Simulation summary

Ac₂GaN₃ (space group Cmcm, orthorhombic); r2SCAN+rVV10; theoretical density: 9.49 g/cm^3; signed distance to the hull of all other phases (positive above): 342 meV per atom; atomisation energy per atom: 5.06 eV atom⁻¹
trigonal barium disilicide; r²SCAN; theoretical density: 4.20 g/cm^3; signed distance to the hull of all other phases (positive above): 31 meV per atom; atomisation energy per atom: 4.22 eV atom⁻¹; DOS at the Fermi level: 0.28 per eV per atom [experimental value: density 4.26 g/cm³ (high-pressure form, EuGe2 type)]